Calculated properties

hafnon (HfO4Si), iron substituting for hafnium, charge -2, spin 2, about D2d symmetry, nucleus: O with 1 Si at 1.60 Å and 1 Hf at 2.03 Å, 2.39 Å from the atom with the most spin, mean of 4 alike
functional: r²SCAN on HSE06 geometries
remark: in a test radical the isotropic part was over 25% off the all-electron value
isotropic hyperfine parameter a for ¹⁷O: -6.41 MHz
electron–nuclear dipolar coupling constant T for ¹⁷O (A∥ = A_iso + 2T): -1.69 MHz

θ-Al2O3 (C2/m), Mg on Al's site next to interstitial H, charge +1, spin 1/2, on the Al site with 6 O at a mean 1.93 Å, about C1 symmetry, nucleus: O with 3 Al at 1.76 to 1.90 Å, 2.94 Å from the atom with the most spin
functional: hybrid DFT (HSE06)
remark: HSE06, which gave the structure, may spread the hole too far
isotropic hyperfine parameter a for ¹⁷O: -6.67 MHz
electron–nuclear dipolar coupling constant T for ¹⁷O (A∥ = A_iso + 2T): -7.19 MHz
¹⁷O quadrupole coupling constant: 2.39 MHz
ηQ: 0.25
spin density integrated over the atom's Voronoi cell: 0.039 electrons
s-orbital spin population in the atom's PAW sphere: 0.001 electrons

baddeleyite (O2Zr), lanthanum substituting for zirconium complexed with tantalum substituting for zirconium, charge +1, spin 1/2, about C1 symmetry, nucleus: O with 1 O at 2.09 Å, 1 Ta at 2.12 Å and 3 Zr at 2.22 to 2.71 Å, with the most spin
functional: DD-PBE0 on HSE06 geometries
remark: a lower, rearranged state exists
isotropic hyperfine parameter a for ¹⁷O: -62.7 MHz
electron–nuclear dipolar coupling constant T for ¹⁷O (A∥ = A_iso + 2T): -89.6 MHz
¹⁷O quadrupole coupling constant: -8.20 MHz
spin density integrated over the atom's Voronoi cell: 0.552 electrons

monoclinic HfO2 (#14), carbon substituting for oxygen complexed with tantalum substituting for hafnium, charge -2, spin 1/2, on the O site with 4 Hf at a mean 2.20 Å, about C1 symmetry, nucleus: O with 3 Hf at 2.13 to 2.24 Å and 1 Ta at 2.20 Å, 2.2 Å from the atom with the most spin
functional: DD-PBE0 on HSE06 geometries
isotropic hyperfine parameter a for ¹⁷O: -0.23 MHz
electron–nuclear dipolar coupling constant T for ¹⁷O (A∥ = A_iso + 2T): -4.89 MHz
¹⁷O quadrupole coupling constant: -1.06 MHz
spin density integrated over the atom's Voronoi cell: 0.048 electrons

GaInO4Zn (#10), tungsten substituting for indium, Ga and Zn ordered in rows, charge +2, spin 1/2, on the In site with 6 O at a mean 2.19 Å, about Ci symmetry, nucleus: O with 1 Ga at 1.97 Å and 3 In at 2.17 to 2.27 Å, 3.95 Å from the atom with the most spin, mean of 2 alike
functional: r²SCAN on HSE06 geometries
remark: sensitive to the k-mesh; in a test radical the isotropic part was over 25% off the all-electron value
isotropic hyperfine parameter a for ¹⁷O: -9.12 MHz
electron–nuclear dipolar coupling constant T for ¹⁷O (A∥ = A_iso + 2T): -1.28 MHz

OZn, osmium substituting for zinc, charge +3, spin 1/2, about Cs symmetry, nucleus: O with 1 Os at 2.02 Å and 3 Zn at 2.06 to 2.08 Å, 2.02 Å from the atom with the most spin
functional: hybrid DFT (HSE06)
isotropic hyperfine parameter a for ¹⁷O: -4.15 MHz
electron–nuclear dipolar coupling constant T for ¹⁷O (A∥ = A_iso + 2T): -9.62 MHz
¹⁷O quadrupole coupling constant: -3.99 MHz
ηQ: 0.52
spin density integrated over the atom's Voronoi cell: 0.054 electrons
s-orbital spin population in the atom's PAW sphere: 0.001 electrons

quartz (O2Si) (#154), hafnium substituting for silicon complexed with an interstitial copper atom, charge +2, spin 1/2, about C1 symmetry, nucleus: O with 2 Si at 1.65 to 1.66 Å and 1 Cu at 2.24 Å, 2.24 Å from the atom with the most spin
functional: hybrid DFT (HSE06)
isotropic hyperfine parameter a for ¹⁷O: -18.9 MHz
electron–nuclear dipolar coupling constant T for ¹⁷O (A∥ = A_iso + 2T): -5.96 MHz
spin density integrated over the atom's Voronoi cell: 0.029 electrons
s-orbital spin population in the atom's PAW sphere: 0.002 electrons
PAW-sphere p spin population of the atom: 0.026 electrons

O4SiZr (#141), interstitial hydrogen atom, charge 0, spin 1/2, about C1 symmetry, nucleus: O with 1 Si at 1.61 Å and 2 Zr at 2.21 to 2.22 Å, 2.22 Å from the atom with the most spin
functional: r²SCAN on HSE06 geometries
remark: this charge is never the stable one; in a test radical the isotropic part was over 25% off the all-electron value
isotropic hyperfine parameter a for ¹⁷O: 2.30 MHz
electron–nuclear dipolar coupling constant T for ¹⁷O (A∥ = A_iso + 2T): -1.00 MHz